Simulation summary

Task: estimate the DFT (PBE) result for Sr₂RhTaO₆ in P2₁/c, #14.
Answer: theoretical density 7.21 g/cm3, ΔE vs. competing phases -12 meV per atom and atomisation energy per atom 6.04 eV/atom

Task: estimate the DFT (r2SCAN) result for BaMnCuAs2 in Cccm.
Answer: theoretical density 6.09 g/cm3, ΔE vs. competing phases 28 meV per atom, atomisation energy per atom 3.76 eV/atom and electronic DOS g(EF) 0.27 per eV per atom

In experiments on GaSbO4 (tetragonal, P42/mnm), the density is 6.57 g/cm³.
Task: estimate the r²SCAN+rVV10 result for GaSbO4 in I41md.
Answer: theoretical density 6.62 g/cm3, ΔE vs. competing phases -106 meV per atom and atomisation energy per atom 4.74 eV/atom

When ScBr3 (R-3) is measured, the density is 3.91 g/cm³ (293 K) and the cohesive energy is 3.68 eV per atom (heats of formation).
Task: estimate the r²SCAN+rVV10 result for scandium bromide in R3̄c, #167.
Answer: theoretical density 4.19 g/cm3, ΔE vs. competing phases 72 meV per atom and atomisation energy per atom 4.05 eV/atom